Simulation summary

1. Ti(N(CH3)2) adsorbed on Si/Ti-terminated C54-TiSi2(131) (axes a < b < c): rev-vdW-DF2 (remark: this method missed its lab check) formation energy relative to Ti(s), CH₄(g), NH₃(g) and H₂(g) 0.30 eV
2. fluorine substituting for oxygen in amorphous InGaZnO₄ generated with a cooling rate of 270 K/ps, O site originally coordinated by two Ga (1.88, 1.91 Å), Zn (2.09 Å) and In (2.28 Å), EF at the CBM, referenced to ½F₂ and ½O₂: r2SCAN (remark: a learned potential made the glass; not checked against measurements; one site in one model; may include the glass's own relaxation; the ion has left its site, so it's more like an interstitial near a neutral vacancy; includes a lasting rearrangement of the glass) energy required to form the defect in charge state -1 0.82 eV
3. interstitial O in amorphous In-Ga-O with an In/Ga atomic ratio of 1/2, at a site where it rests at charge 0 as a peroxide ion, with O bonded to Ga at 1.97 Å, Ga at 1.99 Å, and O bonded to Ga at 2.13 Å, In at 2.23 Å, Fermi level at the conduction band minimum, against ½O2: r2SCAN (remark: a learned potential made the glass; not checked against measurements, and a related check on crystals missed; a single hole may be bound too weakly; one site in one model) energy required to form the defect in charge state -1 0.43 eV
4. Ti(N(CH3)2)2(C2H5)Cl adsorbed on Al-terminated Al3Ti(110): optB88-vdW//rev-vdW-DF2 (remark: the same calculation in rev-vdW-DF2 missed its lab check) E_form (ref. Ti(s), CH₄(g), NH₃(g), HCl(g), H₂(g)) 0.52 eV
5. CH₃CH₂CH(ads) on TiN(100) with N/Ti termination: r²SCAN+rVV10//rev-vdW-DF2 (remark: the same calculation in rev-vdW-DF2 missed its lab check) energy of formation from CH₄(g) and H₂(g) 3.10 eV
6. Si(CH₃)₂(OH) on Ru(0001): optB88-vdW//rev-vdW-DF2 (remark: the same calculation in rev-vdW-DF2 missed its lab check) E_f (vs. CH₄(g), SiH₄(g), H₂O(g), H₂(g)) -1.86 eV
7. Ir(acac)2 adsorbed on Ir(211), acac: acetylacetonate: RPBE//rev-vdW-DF2 (remark: the same calculation in rev-vdW-DF2 missed its lab check) formation energy relative to Ir(s), CH₄(g), H₂O(g) and H₂(g) 12.05 eV
8. Al(C2H5)(acac) adsorbed on Al-terminated RuAl(100), acac: acetylacetonate: optB88-vdW//rev-vdW-DF2 (remark: the same calculation in rev-vdW-DF2 missed its lab check) formation energy relative to Al(s), CH₄(g), H₂O(g) and H₂(g) 2.18 eV